| formula | symmetry | functional | cross-section σ at the first oxygen K-edge NEXAFS peak with a full 1s hole [Mb] | O K-edge first-peak energy with a full core hole [eV] | O K-edge energy at the first inflection point (full core hole) [eV] | O K-edge XAS energy at maximum intensity, E_max (FCH) [eV] |
|---|---|---|---|---|---|---|
| orthorhombic BaCu(CO₃)F₂ | Pbcm, no. 57 | r2SCAN, with a whole hole | 0.672 | 533.35 | 531.1 | 538.9 |
| trigonal Al₄V₂O₉ | P3̄c1, no. 165 | r2SCAN, with a whole hole | 0.588 | 533.78 | 532.4 | 537.8 |
| monoclinic MgCrP₂O₇ | C2, no. 5 | r2SCAN, with a whole hole | 1.690 | 536.37 | 534.2 | 536.4 |
| orthorhombic CuMnVO₄ | Cmcm, no. 63 | r2SCAN, with a whole hole | 0.706 | 530.96 | 530.4 | 532.9 |
| triclinic CuNbO₃F | P1̄, no. 2 | r2SCAN, with a whole hole | 0.747 | 531.09 | 529.4 | 534.8 |
| monoclinic Cu₂(PO₄)F | C2/c, no. 15 | r2SCAN, with a whole hole | 0.211 | 530.69 | 530.2 | 537.2 |